DFT results

compound	space group	functional	result
orthorhombic CaAg2SnSe4	#23	r2SCAN+rVV10 shifted to the HSE06 gap	refractive index for 589 nm light polarised parallel to the a-axis 3.21; refractive index along the b axis at 589 nm 2.80; n (E ∥ c, λ = 589 nm) 3.46
MgMn2Br6	C2/m	r2SCAN+U+rVV10 shifted to the HSE06 gap	index of refraction at 589 nm for light polarized 36° from the c-axis 1.92; refractive index along the b axis at 589 nm 1.96; n (λ = 589 nm, E at 49° to a) 1.96